When CSe2 (P4_2/mnm) (at 4 GPa, started as P41212) is calculated with SCAN (remark: doubtful: it includes the strain energy of another functional's geometry), the relative enthalpy ΔH vs. the P42/mnm polymorph is -1.22 meV/atom.